{"compound": "SrLaO2Br", "space_group": "No. 63", "method": "r²SCAN", "nearest neighbours (La–O) [Å]": 2.30, "nearest neighbours (Sr–O) [Å]": 2.42, "nearest neighbours (Sr–Br) [Å]": 3.63}
{"compound": "LAMOX", "space_group": "No. 1", "method": "r²SCAN", "nearest neighbours (Mo–O) [Å]": 1.75, "nearest neighbours (La–O) [Å]": 2.37}
{"compound": "SrPdAgSb2", "space_group": "No. 129", "method": "r²SCAN", "nearest neighbours (Pd–Sb) [Å]": 2.64, "nearest neighbours (Ag–Sb) [Å]": 2.85, "nearest neighbours (Sr–Sb) [Å]": 3.53}
{"compound": "BiFePaO5", "space_group": "No. 15", "method": "r2SCAN+U", "nearest neighbours (Fe–O) [Å]": 1.92, "nearest neighbours (Pa–O) [Å]": 2.17, "nearest neighbours (Bi–O) [Å]": 2.37}
{"compound": "Ag6ZnSn", "space_group": "No. 38", "method": "r²SCAN", "nearest neighbours (Ag–Zn) [Å]": 2.77, "nearest neighbours (Ag–Ag) [Å]": 2.85, "nearest neighbours (Ag–Sn) [Å]": 2.86}
{"compound": "ordered Ba0.75Sr0.25CoO3", "space_group": "No. 6", "method": "r2SCAN+U", "nearest neighbours (Co–O) [Å]": 1.86, "nearest neighbours (Ba–O) [Å]": 2.68, "nearest neighbours (Sr–O) [Å]": 2.70}
{"compound": "CsCeSn2Br8", "space_group": "No. 2", "method": "r2SCAN+U", "nearest neighbours (Sn–Br) [Å]": 2.65, "nearest neighbours (Ce–Br) [Å]": 2.89, "nearest neighbours (Cs–Br) [Å]": 3.54}
{"compound": "La2MgPd", "space_group": "P4/mmm", "method": "r²SCAN", "nearest neighbours (La–Pd) [Å]": 3.17, "nearest neighbours (La–Mg) [Å]": 3.49}
{"compound": "Y3CTe", "space_group": "No. 63", "method": "r²SCAN", "nearest neighbours (Y–C) [Å]": 2.50, "nearest neighbours (Y–Te) [Å]": 3.14}
{"compound": "PbBi4S7", "space_group": "No. 8", "method": "r2SCAN+rVV10", "nearest neighbours (Bi–S) [Å]": 2.68, "nearest neighbours (Pb–S) [Å]": 2.79}
{"compound": "Nb6RhPt5", "space_group": "No. 71", "method": "r²SCAN", "nearest neighbours (Nb–Nb) [Å]": 2.80, "nearest neighbours (Pt–Pt) [Å]": 2.80, "nearest neighbours (Rh–Pt) [Å]": 2.81}
{"compound": "Lu4SiSe3", "space_group": "No. 139", "method": "r²SCAN", "nearest neighbours (Lu–Si) [Å]": 2.70, "nearest neighbours (Lu–Se) [Å]": 2.81}
{"compound": "Mg5IrAg4", "space_group": "No. 123", "method": "r²SCAN", "nearest neighbours (Mg–Ir) [Å]": 2.69, "nearest neighbours (Mg–Ag) [Å]": 2.85}
{"compound": "ordered Ba0.5Ca0.5Au5", "space_group": "No. 47", "method": "r²SCAN", "nearest neighbours (Au–Au) [Å]": 2.78, "nearest neighbours (Ca–Au) [Å]": 3.11, "nearest neighbours (Ba–Au) [Å]": 3.35}
{"compound": "CaYNi4", "space_group": "F-43m", "method": "r²SCAN", "nearest neighbours (Ni–Ni) [Å]": 2.51, "nearest neighbours (Ca–Ni) [Å]": 2.95, "nearest neighbours (Y–Ni) [Å]": 2.95}
{"compound": "CaMgAg2", "space_group": "No. 166", "method": "r²SCAN", "nearest neighbours (Mg–Ag) [Å]": 2.83, "nearest neighbours (Ca–Ag) [Å]": 3.02}
{"compound": "Sr2PtSn6", "space_group": "Amm2", "method": "r²SCAN", "nearest neighbours (Pt–Sn) [Å]": 2.63, "nearest neighbours (Sn–Sn) [Å]": 2.84, "nearest neighbours (Sr–Sn) [Å]": 3.44}
{"compound": "V5W4Mn", "space_group": "No. 123", "method": "r²SCAN", "nearest neighbours (V–Mn) [Å]": 2.62, "nearest neighbours (V–W) [Å]": 2.64}
{"compound": "Na5Tb4Si4O16F", "space_group": "No. 82", "method": "r²SCAN", "nearest neighbours (Si–O) [Å]": 1.62, "nearest neighbours (Tb–O) [Å]": 2.27, "nearest neighbours (Na–O) [Å]": 2.34, "nearest neighbours (Tb–F) [Å]": 2.51}
{"compound": "Ti3VRu2", "space_group": "P4/mmm", "method": "r²SCAN", "nearest neighbours (Ti–Ru) [Å]": 2.65, "nearest neighbours (Ti–V) [Å]": 2.73}
{"compound": "La5ZnGe3", "space_group": "No. 193", "method": "r²SCAN", "nearest neighbours (La–Ge) [Å]": 3.12, "nearest neighbours (La–Zn) [Å]": 3.14, "nearest neighbours (La–La) [Å]": 3.34}
{"compound": "Cu2Mn2O7", "space_group": "No. 43", "method": "r2SCAN+U", "nearest neighbours (Mn–O) [Å]": 1.65, "nearest neighbours (Cu–O) [Å]": 1.88}
{"compound": "LiRaYS3", "space_group": "No. 63", "method": "r²SCAN", "nearest neighbours (Li–S) [Å]": 2.39, "nearest neighbours (Y–S) [Å]": 2.72, "nearest neighbours (Ra–S) [Å]": 3.26}
{"compound": "Cr2CoRh9", "space_group": "P4/mmm", "method": "r²SCAN", "nearest neighbours (Co–Rh) [Å]": 2.65, "nearest neighbours (Rh–Rh) [Å]": 2.65, "nearest neighbours (Cr–Rh) [Å]": 2.67}